AuTa2Si (#123) by WC -> density of electronic states g(E) within roughly 0.2 eV on either side of the Fermi level 0.528 states/eV per atom, avg. Fermi velocity vF 4.408 10⁵ m/s
BiAlO4 (#152) by r2SCAN meta-GGA -> average ε∞ 3.753, directionally averaged long-wavelength refractive index 1.937